- intermetallic ZrTi2MoZn2 (Cmmm, orthorhombic): PBEsol DOS within ~0.2 eV of E_F 0.859 states/eV per atom
- cerium copper ruthenium silicide Ce2CuRuSi2 (P-4m2, tetragonal): LDA DOS within ~0.2 eV of E_F 2.384 states/eV per atom, spin polarisation of the electronic states near the Fermi level 24.70 %, largest on-site spin moment 0.295 μ_B
- intermetallic Rh3Co4Ag (Pmm2, orthorhombic): r2SCAN DOS within ~0.2 eV of E_F 0.824 states/eV per atom, spin polarisation of the electronic states near the Fermi level -48.15 %, largest on-site spin moment 2.110 μ_B
- intermetallic W4Mo3 (R-3m, rhombohedral), (0001) in-plane biaxial strain of -1.2%: HSE06 DOS within ~0.2 eV of E_F 0.350 states/eV per atom, E_strain 7.959 meV/atom, direction-averaged in-plane stress σ_ip (positive for tension) -6.669 GPa
- intermetallic WAu3 (Pmmn, orthorhombic): HSE12 DOS within ~0.2 eV of E_F 0.706 states/eV per atom
- intermetallic MgNi2Al (Fm-3m, cubic): PBEsol DOS within ~0.2 eV of E_F 0.560 states/eV per atom, ⟨v_F⟩ 5.814 10⁵ m/s, Hill-averaged shear modulus G_H 56.71 GPa, Young's modulus (Voigt–Reuss–Hill average) 149.2 GPa, energy per atom referenced to the P4/mmm structure 23.17 meV/atom, Poisson's ratio ν_H in the Hill approximation 0.315
- indium telluride In7Te (Fm-3m, cubic), ε_[110] = +1.5%, uniaxial: r²SCAN+SOC (remark: doubtful: the k-mesh, or the interpolation on it, may be too coarse) DOS within ~0.2 eV of E_F 0.359 states/eV per atom
- intermetallic WRuNi2 (I4/mmm, tetragonal): LDA DOS within ~0.2 eV of E_F 1.074 states/eV per atom, ⟨v_F⟩ 2.499 10⁵ m/s
- Ta4VMn5 (P4/mmm), +2% biaxial strain in the (001) plane: TM DOS within ~0.2 eV of E_F 0.304 states/eV per atom
- intermetallic V2CrFe (Fm-3m, cubic), lattice parameters set to V2MoFe values: r²SCAN+SOC (remark: doubtful: the run may have ended in a false, metastable or unconverged electronic or spin state) DOS within ~0.2 eV of E_F 0.366 states/eV per atom, largest on-site spin moment 0.052 μ_B, highest atom-resolved orbital moment m_L in absolute value 0.001 μ_B
- intermetallic AgCu (P4/mmm, tetragonal): LDA DOS within ~0.2 eV of E_F 0.278 states/eV per atom, ⟨v_F⟩ 10.18 10⁵ m/s
- Ga2As2Se3Te3 (P2/m, monoclinic), ε_[010] = +1%, uniaxial: r2SCAN DOS within ~0.2 eV of E_F 0.299 states/eV per atom, E_strain 0.544 meV/atom, uniaxial stress (tension positive) 0.849 GPa